Relaxed structures from a DFT study of a free-standing 3.1 nm thick (0001) film of Pd2Al3 (P-3m1); 30 atomic layers, both faces Al-terminated and cut 1.02 Å above the next Pd layer

They can include metastable forms, forms that only their symmetry keeps from distorting, and reference structures, such as a clean host or a free molecule. Many lattices were held, and may come from another functional.

A film (18 Al and 12 Pd atoms), relaxed in PBEsol:
30
Lattice="4.2184 0 0 2.1092 3.6533 0 0 0 44.5" pbc="T T F"
Al 2.109 1.218 7.642
Pd 4.218 2.436 8.529
Al 0 0 9.275
Pd 2.109 1.218 10.211
Al 4.218 2.436 11.163
Al 2.109 1.218 12.701
Pd 4.218 2.436 13.711
Al 0 0 14.523
Pd 2.109 1.218 15.308
Al 4.218 2.436 16.34
Al 2.109 1.218 17.833
Pd 4.218 2.436 18.866
Al 0 0 19.663
Pd 2.109 1.218 20.474
Al 4.218 2.436 21.499
Al 2.109 1.218 23.001
Pd 4.218 2.436 24.026
Al 0 0 24.837
Pd 2.109 1.218 25.634
Al 4.218 2.436 26.667
Al 2.109 1.218 28.16
Pd 4.218 2.436 29.192
Al 0 0 29.977
Pd 2.109 1.218 30.789
Al 4.218 2.436 31.799
Al 2.109 1.218 33.337
Pd 4.218 2.436 34.289
Al 0 0 35.225
Pd 2.109 1.218 35.971
Al 4.218 2.436 36.858

A film (18 Al and 12 Pd atoms), relaxed in r2SCAN:
30
Lattice="4.2184 0 0 2.1092 3.6533 0 0 0 44.5" pbc="T T F"
Al 2.109 1.218 7.636
Pd 4.218 2.436 8.506
Al 0 0 9.24
Pd 2.109 1.218 10.207
Al 4.218 2.436 11.151
Al 2.109 1.218 12.693
Pd 4.218 2.436 13.704
Al 0 0 14.52
Pd 2.109 1.218 15.32
Al 4.218 2.436 16.344
Al 2.109 1.218 17.846
Pd 4.218 2.436 18.861
Al 0 0 19.671
Pd 2.109 1.218 20.483
Al 4.218 2.436 21.498
Al 2.109 1.218 23.002
Pd 4.218 2.436 24.017
Al 0 0 24.829
Pd 2.109 1.218 25.639
Al 4.218 2.436 26.654
Al 2.109 1.218 28.156
Pd 4.218 2.436 29.18
Al 0 0 29.98
Pd 2.109 1.218 30.796
Al 4.218 2.436 31.807
Al 2.109 1.218 33.349
Pd 4.218 2.436 34.293
Al 0 0 35.26
Pd 2.109 1.218 35.994
Al 4.218 2.436 36.864
